Calculated properties

PW91 gives ZrTaVSi₆ [P2] a D(E) averaged from about 0.4 eV below to about 0.4 eV above EF of 0.304 states/eV per atom.